formula & functional & remark & energy change on moving the defect from bulk MoSi$_2$ to the boundary (negative if energetically favourable) [eV] \\
\hline
diffusion of the interstitial N along the (112)[1-10] symmetric tilt grain boundary in C11b MoSi2 & DFT (PBEsol) & not checked against measurements & -1.21 \\